Calculated properties

## interstitial Mo in amorphous Si2N2O, q = +2 e, Fermi level in mid-gap, arithmetic mean over the global-minimum sites of the cells
r2SCAN results
remark: not checked against measurements; a learned potential made the glass; the guest binds to a flaw of the glass in some cells
solution energy with bulk molybdenum as the reference state: 4.30 eV
incorporation energy relative to an isolated Mo atom: -1.31 eV

## gas-phase dissociation i-C3F7 → C3F6 + F, parent molecule: heptafluoroisopropyl radical
ωB97M-V//ωB97X-D3(BJ) results
remark: not checked against measurements
bond dissociation energy (BDE) at 0 K: 2.83 eV

## gas-phase dissociation Si(O)HMe⁻ → SiHMe + O⁻
ωB97M-V//ωB97X-D3(BJ) results
remark: not checked against measurements
dissociation energy at 0 K: 5.37 eV

## In3AlAs4 (space group P-43m), Ni on In's site, an ordered alloy
DD-RSH-CAM results
remark: this charge state isn't settled
minimum Ni–As interatomic distance in charge state -1: 2.48 Å
off-centre displacement of the Ni atom at charge -1: 0.12 Å

## gas-phase dissociation InMe(dmp) → InMe + dmp, dmp: 3-dimethylaminopropyl
ωB97M-V//ωB97X-D3(BJ) results
remark: not checked against measurements
bond dissociation energy (BDE) at 0 K: 1.55 eV

## beta-N4Si3 (space group #176), O in an interstitial position complexed with Ge substituting for Si, charge -1, spin 1/2, about C1 symmetry, nucleus: N with 2 Si at 1.71 to 1.78 Å and 1 Ge at 1.82 Å, 2.17 Å from the atom with the most spin
PBEsol on HSE06 geometries results
remark: this charge is never the stable one
¹⁴N isotropic hyperfine coupling constant: 6.16 MHz
b(¹⁴N) in A∥ = a + 2b: 13.4 MHz
N↑ − N↓ in the atom's Voronoi cell: 0.240 electrons

## reaction Ti(CH3CH(CH3)O)3(CH3C(CH3)O)* → Ti(CH3CH(CH3)O)3* + CH3C(CH3)O* on Al-terminated Al3Ti(110)
optB88-vdW//rev-vdW-DF2 results
remark: this method puts whole depositions too far uphill
energy of reaction with all species adsorbed separately: 0.63 eV

## Ca-substituted perovskite BaTiO3 (3 Ca on Ba sites per 8 formula units), a single unstressed quasirandom supercell of Pmm2 symmetry, pseudocubic cell edges a ≤ b ≤ c
PBEsol results
remark: the same calculation in r2SCAN+rVV10 missed its lab check; the perovskite cell's tilts and polarity may come from its cation order; the cell is polar, so this may be a frozen ferroelectric's response
soft-mode frequency (E ∥ a): 112 cm⁻¹
wavenumber of the soft transverse optical phonon polarised along b: 96 cm⁻¹
frequency of the soft mode polarized along c: 171 cm⁻¹
soft-mode share of the a-axis lattice permittivity: 0.14
soft-mode fraction of the ionic dielectric constant along b: 0.28
soft-mode fraction of the ionic dielectric tensor component ε_ion,cc: 0.40

## (2×2) phase of fcc-site O on Ir(111) at 1/4 ML coverage, C atom (in C5MoO5; bonded to O, and to 3 Ir of the surface) of reacted Mo(CO)6 (split into C5MoO5 (on Ir and O) and CO (on Ir)), adsorbate coverage of 0.98 per nm²
PBEsol ΔSCF on r2SCAN+rVV10 geometries results
remark: its lab check passed, but had no case like this; other products may be lower
C 1s core-electron binding energy (CEBE) from E_F on a scale anchored to one measured line: 285.72 eV

## N2OSi2 (space group #36), H in an interstitial position complexed with H in an interstitial position, lowest formation energy configuration for each q
r2SCAN results
remark: the pair may not be bound; not checked against measurements
relaxation volume for q = +2, E_F at the VBM: -6.3 Å³
relaxation volume (charge state +2, electron reservoir at the CBM): 15.0 Å³
change in formation energy per unit tensile biaxial strain in the (001) plane for charge state +2 with the Fermi level at the valence band maximum: 98 meV/%
dE_f/dε (uniaxial stress ∥ [100], tensile ε > 0, q = +2, E_F = E_VBM): 36 meV/%

## gas-phase dissociation HNEtMe → NEtMe + H, parent molecule: ethylmethylamine
CCSD(T)//ωB97X-D3(BJ) results
remark: not checked against measurements
bond dissociation energy (BDE) at 0 K: 3.95 eV

## Cr + Y system (two neutral atoms in free space), state: lowest found, energy reference: free atoms
scalar-relativistic PBE0 results
remark: not checked against measurements
interaction potential at an internuclear distance of 0.6 Å: 885.7 eV
interaction potential at an internuclear distance of 0.7 Å: 522.6 eV
interaction potential at an internuclear distance of 0.8 Å: 304.9 eV
interaction potential at an internuclear distance of 0.9 Å: 180.4 eV
interaction potential at an internuclear distance of 1 Å: 110.7 eV
interaction potential at an internuclear distance of 1.1 Å: 67.89 eV

## a-InGaZnO (In:Ga:Zn = 1:1:2), Zn atom (bonded to 4 O; 3.68 Å from the defect) at an O vacancy (charge 0; the missing O was bonded to 2 Ga and 1 Zn; nearest metals Ga at 1.4 Å, Ga at 1.4 Å, Zn at 2.1 Å, In at 3.1 Å and Zn at 3.2 Å)
r2SCAN results
remark: not checked against measurements; a learned potential made the glass; with the core hole its sign may differ
ΔE_B(Zn 1s, initial state) with respect to the pristine-film Zn average: -0.06 eV
initial-state chemical shift of the Zn 1s XPS binding energy from the same atom's defect-free value: 0.06 eV

## rutile-structured TiO2 with 2 aluminum substituted for titanium and 1 missing oxygen atom per 12 formula units, one quasi-random cell, stress-free, space group P1, the ideal rutile cell's axes a ≤ b, single domain at 0 K and fixed strain
LDA results
remark: the same calculation in r2SCAN+rVV10 missed its lab check; the cell is polar, so this may be a frozen ferroelectric's response; undoped rutile TiO2 comes out much too soft
ε_r along c between E = −1 and +1 MV/cm: 128
P(1 MV/cm) − P(0) along c in the stiffer sense: 11.12 μC/cm2
energy-storage density W at E = 1 MV/cm (E ∥ c, stiffer polarity): 5.34 J/cm³
dielectric polarization induced by a c-axis bias of 1 MV/cm of the softer polarity: 11.36 μC/cm2
c-axis energy storage density (ESD) at 1 MV/cm for the softer polarity: 5.48 J/cm³

## am-Ga2O3, O atom (bonded to 3 Ga; 3.29 Å from the defect) at interstitial H (charge -1; as H on metal; nearest metals Ga at 1.5 Å, Ga at 3.0 Å, Ga at 3.1 Å, Ga at 3.1 Å and Ga at 3.2 Å)
LAK on r2SCAN geometries results
remark: such values missed their lab check; a learned potential made the glass; usually not the lowest form at this charge
C_Q(¹⁷O): 5.59 MHz

## a Ga dangling bond (backed by three N) near the interface of SiO2 on GaN(1-100), 0.7 Å into the GaN from interface 1, total charge 0, reaction: Ga• + H2 → Ga-H + H
LC-ωPBE results
remark: one path at one site in one model; the end was held apart, and is no minimum; not checked against measurements
final-state energy relative to the isolated neutral dangling bond and gas-phase H2: 1.27 eV